tetragonal ordered Ge0.5Sn0.5O (#99) by rev-vdW-DF2 => single-crystal elastic constant C33 40.35 GPa, single-crystal elastic constant C44 26.75 GPa, ν_H 0.272